{"formula": "HgBa2Ca2Zn3O8", "sg": "P4/mmm", "case": "+1.6% uniaxial strain along [100], other dimensions held", "xc": "r2SCAN", "electronic DOS in a window of about ±0.4 eV centered on the Fermi energy [states/eV per atom]": 0.113}
{"formula": "trigonal Ti2Nb3VN6", "sg": "P3m1", "xc": "PBEsol", "electronic DOS in a window of about ±0.4 eV centered on the Fermi energy [states/eV per atom]": 0.494}
{"formula": "Zr2CN", "sg": "P-3m1", "xc": "LAK", "electronic DOS in a window of about ±0.4 eV centered on the Fermi energy [states/eV per atom]": 0.218}
{"formula": "NiO", "sg": "P4/nmm", "xc": "r2SCAN", "electronic DOS in a window of about ±0.4 eV centered on the Fermi energy [states/eV per atom]": 0.651}
{"formula": "trigonal NbWSe2Te2", "sg": "P3m1", "xc": "PBE+D3(BJ)", "remark": "doubtful", "electronic DOS in a window of about ±0.4 eV centered on the Fermi energy [states/eV per atom]": 0.478}
{"formula": "orthorhombic Ni2Ge", "case": "-2.25% equibiaxial strain in (001)", "xc": "PBE", "electronic DOS in a window of about ±0.4 eV centered on the Fermi energy [states/eV per atom]": 0.505, "total energy per atom referenced to zero strain [meV atom⁻¹]": 8.579, "direction-averaged in-plane stress σ_ip (positive for tension) [GPa]": -4.411}
{"formula": "trigonal Mo3Si5C8", "sg": "P3m1", "xc": "SCAN", "electronic DOS in a window of about ±0.4 eV centered on the Fermi energy [states/eV per atom]": 0.376}
{"formula": "orthorhombic Ti5V3Si8", "sg": "Cmmm", "case": "+1% uniaxial strain parallel to [001]", "xc": "PBEsol", "electronic DOS in a window of about ±0.4 eV centered on the Fermi energy [states/eV per atom]": 0.693, "total energy per atom referenced to zero strain [meV atom⁻¹]": 0.596, "applied uniaxial stress (σ > 0 for tension) [GPa]": 1.328}
{"formula": "rhombohedral ordered Ta0.5Nb0.5Co2", "sg": "R-3m", "xc": "r2SCAN", "electronic DOS in a window of about ±0.4 eV centered on the Fermi energy [states/eV per atom]": 0.991, "degree of spin polarisation around E_F [%]": 0.79, "maximum local spin moment [μ_B]": 1.419}
{"formula": "Ni4Cu3In7", "sg": "P3m1", "case": "at 20 GPa", "xc": "PBEsol", "remark": "doubtful", "electronic DOS in a window of about ±0.4 eV centered on the Fermi energy [states/eV per atom]": 0.718}
{"formula": "Ag2CdIn2S5", "sg": "P3m1", "xc": "r2SCAN+rVV10", "remark": "doubtful", "electronic DOS in a window of about ±0.4 eV centered on the Fermi energy [states/eV per atom]": 0.360}
{"formula": "Mo3ReS8", "sg": "Imm2", "case": "-1.5% biaxial strain in the (010) plane, other dimensions held", "xc": "vdW-DF", "electronic DOS in a window of about ±0.4 eV centered on the Fermi energy [states/eV per atom]": 0.256, "total energy per atom referenced to zero strain [meV atom⁻¹]": 4.811, "direction-averaged in-plane stress σ_ip (positive for tension) [GPa]": -2.753}
{"formula": "Nb3WSe8", "sg": "Cmmm", "case": "at 6 GPa", "xc": "LDA", "electronic DOS in a window of about ±0.4 eV centered on the Fermi energy [states/eV per atom]": 0.616}
{"formula": "orthorhombic NbWTa2Ge8", "sg": "Pmmm", "xc": "PBE+rVV10L", "electronic DOS in a window of about ±0.4 eV centered on the Fermi energy [states/eV per atom]": 0.297}
{"formula": "MnIr3", "sg": "Cmcm", "case": "+2% biaxial strain in the (001) plane", "xc": "PBE", "electronic DOS in a window of about ±0.4 eV centered on the Fermi energy [states/eV per atom]": 0.956, "maximum local spin moment [μ_B]": 2.473}
{"formula": "monoclinic Fe3CoNi8", "sg": "P2/m", "case": "ε_biax = +3% in the (010) plane, all other strains zero", "xc": "r2SCAN", "electronic DOS in a window of about ±0.4 eV centered on the Fermi energy [states/eV per atom]": 0.552, "degree of spin polarisation around E_F [%]": -47.26, "maximum local spin moment [μ_B]": 3.164}
{"formula": "W3TaGeSi7", "sg": "Imm2", "xc": "r2SCAN", "electronic DOS in a window of about ±0.4 eV centered on the Fermi energy [states/eV per atom]": 0.226}
{"formula": "ZrRuP", "sg": "Pnma", "case": "+1% uniaxial strain along [001]", "xc": "PBE", "electronic DOS in a window of about ±0.4 eV centered on the Fermi energy [states/eV per atom]": 0.567}
{"formula": "rocksalt CdTe", "xc": "PBEsol", "electronic DOS in a window of about ±0.4 eV centered on the Fermi energy [states/eV per atom]": 0.363, "shear modulus (VRH average) [GPa]": 22.07, "VRH-averaged elastic modulus E [GPa]": 58.60, "energy relative to wurtzite [meV atom⁻¹]": 118.4, "Poisson's ratio (Hill)": 0.328, "speed of sound (longitudinal, polycrystalline) [km s⁻¹]": 3.418, "observed": "CdTe (F-43m): shear modulus 14.2 GPa, Young's modulus 35.9 GPa (ceramic, 298 K, hot pressed); CdTe (zincblende, F-43m): Poisson's ratio 0.41, longitudinal speed of sound 3.4 km/s (300 K)"}
{"formula": "orthorhombic Nb2CN", "sg": "Imma", "xc": "vdW-DF-cx", "electronic DOS in a window of about ±0.4 eV centered on the Fermi energy [states/eV per atom]": 0.367}
{"formula": "rhombohedral AgPb4Se4S4", "sg": "R3m", "xc": "RPBE", "electronic DOS in a window of about ±0.4 eV centered on the Fermi energy [states/eV per atom]": 0.584}
{"formula": "L11 CoPt", "case": "ferromagnetic", "xc": "PBE", "electronic DOS in a window of about ±0.4 eV centered on the Fermi energy [states/eV per atom]": 1.092, "degree of spin polarisation around E_F [%]": -61.91, "maximum local spin moment [μ_B]": 1.897, "observed": "CoPt (CuAuI type, P4/mmm): ordered moment 1.6 μB (for Co, ordered)"}
{"formula": "trigonal Pd4Au3Ag2Sn3", "sg": "P-3m1", "case": "-1.2% equibiaxial strain in (11-20)", "xc": "r2SCAN", "electronic DOS in a window of about ±0.4 eV centered on the Fermi energy [states/eV per atom]": 0.371, "total energy per atom referenced to zero strain [meV atom⁻¹]": 2.307, "direction-averaged in-plane stress σ_ip (positive for tension) [GPa]": -1.806}
{"formula": "ZrMoTe4", "sg": "Pmn21", "xc": "r2SCAN+rVV10", "electronic DOS in a window of about ±0.4 eV centered on the Fermi energy [states/eV per atom]": 0.503}